Simulation summary

Task: estimate the DFT (PBEsol) result for LiCdP (R-3m).
Answer: lowest zone-centre optic mode frequency (negative when imaginary) 60.09 cm⁻¹, direction-averaged lattice contribution to the thermal conductivity at 300 K 3.144 W m-1 K-1, lattice thermal conductivity perpendicular to the c axis at 300 K 3.632 W m-1 K-1, lattice thermal conductivity in the c direction at 300 K 2.168 W m-1 K-1 and mean phonon thermal conductivity κph at 300 K, excluding phonon-isotope scattering 3.188 W m-1 K-1

Task: estimate the HSE06 hybrid DFT result for Zr2As (P-62m, no. 189).
Answer: lowest zone-centre optic mode frequency (negative when imaginary) 85.60 cm⁻¹

Task: estimate the HSE06+D3 result for tungstenite (tungsten disulphide) (P6_3/mmc, no. 194).
Answer: lowest zone-centre optic mode frequency (negative when imaginary) 21.86 cm⁻¹

Task: estimate the DFT (PBEsol) result for Mg3Y2Hf (P4/mmm, no. 123).
Answer: lowest zone-centre optic mode frequency (negative when imaginary) 77.31 cm⁻¹, 300 K lattice-scattering resistivity in the basal plane 92.88 μΩ-cm, c-axis resistivity due to electron-phonon scattering at 300 K 90.26 μΩ-cm, electron-phonon interaction constant lambda 0.515 and mean free path of electrons at 300 K 2.357 nm

Task: estimate the DFT (PBEsol) result for YTa2Ge2 (I4/mmm, no. 139).
Answer: lowest zone-centre optic mode frequency (negative when imaginary) 129.8 cm⁻¹, 300 K lattice-scattering resistivity in the basal plane 9.669 μΩ-cm, c-axis resistivity due to electron-phonon scattering at 300 K 25.75 μΩ-cm, electron-phonon interaction constant lambda 0.195 and mean free path of electrons at 300 K 15.73 nm

Task: estimate the SevenNet-l3i5 (machine-learned potential) result for Cd2GeTe4 (I-4).
Answer: lowest zone-centre optic mode frequency (negative when imaginary) 43.52 cm⁻¹

Q: What does HSE06 hybrid DFT give for Mg3N2 (P63/mmc) (-2.25% biaxial strain in the (0001) plane, other dimensions held)?
A: The lowest zone-centre optic mode frequency (negative when imaginary) is 141.7 cm⁻¹.

Task: estimate the PBEsol+D3(BJ) result for KBaSb (F-43m, no. 216).
Answer: lowest zone-centre optic mode frequency (negative when imaginary) 102.1 cm⁻¹

Q: What does DFT (PBEsol) give for W7Ru (C2/m, no. 12)?
A: The lowest zone-centre optic mode frequency (negative when imaginary) is 108.2 cm⁻¹, the electron-phonon interaction constant lambda is 0.668 and the mean free path of electrons at 300 K is 4.260 nm.

Q: What does DFT (PBEsol) give for Ni2CuSn (I-4m2, no. 119)?
A: The lowest zone-centre optic mode frequency (negative when imaginary) is 135.4 cm⁻¹, the 300 K lattice-scattering resistivity in the basal plane is 8.646 μΩ-cm, the c-axis resistivity due to electron-phonon scattering at 300 K is 9.357 μΩ-cm, the electron-phonon interaction constant lambda is 0.262 and the mean free path of electrons at 300 K is 8.839 nm.

Q: What does SevenNet-0 (machine-learned potential) give for SrAg2Se2 (P-3m1)?
A: The lowest zone-centre optic mode frequency (negative when imaginary) is 48.57 cm⁻¹.

Q: What does HSE06 hybrid DFT give for AuSnBi (F-43m, no. 216)?
A: The lowest zone-centre optic mode frequency (negative when imaginary) is 77.25 cm⁻¹.

Q: What does DFT (PBEsol) give for Na2MgGeTe4 (I-4, no. 82)?
A: The lowest zone-centre optic mode frequency (negative when imaginary) is 27.22 cm⁻¹.

Task: estimate the r2SCAN meta-GGA result for Cu3In2AlO6 (C2/m, no. 12).
Answer: lowest zone-centre optic mode frequency (negative when imaginary) 59.11 cm⁻¹

Task: estimate the r2SCAN meta-GGA result for BaSrPt2O6 (Amm2) (on the lattice of BaCaPt2O6).
Answer: lowest zone-centre optic mode frequency (negative when imaginary) 92.33 cm⁻¹

Q: What does HSE06 hybrid DFT give for Mg2ZnCu3 (R-3m, no. 166)?
A: The lowest zone-centre optic mode frequency (negative when imaginary) is 95.37 cm⁻¹.